Task: estimate the one-shot HSE06 on r²SCAN+rVV10 orbitals and geometries result for a free-standing (100) film of 6 cation layers cut from antipolar orthorhombic (Pbca) ZrO2 (indexed on a 10.1 × 5.3 × 5.1 Å cell, with 1 H2O taken up on each face per 27 Å² cell) (remark: not checked against measurements; sensitive to the arrangement of H; the k-mesh can miss a band edge).
Answer: E_vac − E_VBM averaged over both surfaces 7.63 eV, χ (mean of both faces) 2.11 eV and calculated Eg (counting any surface states) 5.52 eV